Simulation summary

Ti(NMe2)4 adsorbed on fluorinated bixbyite Y2O3(111), with 3.1 bridging F per nm² (intact molecule, surface coverage 0.52 nm^-2) was studied in r²SCAN+rVV10, where its shortest interfacial N-Y bond, adsorbate N to substrate Y equals 2.57 angstrom, its shortest interfacial Ti-O bond, adsorbate Ti to substrate O equals 2.07 angstrom, its largest Ti-N bond length change upon adsorption equals 0.159 angstrom, its largest C-N bond length change upon adsorption equals 0.021 angstrom and its largest C-H bond length change upon adsorption equals 0.013 angstrom.